## tetragonal Nb2Pt [#140], biaxially strained by -1.6% in the (001) plane
HISS+SOC results
calculated electronic band gap: 0.0 eV
measured: unstrained Nb2Pt (P42/mnm): band gap 0 eV (a metal, no gap)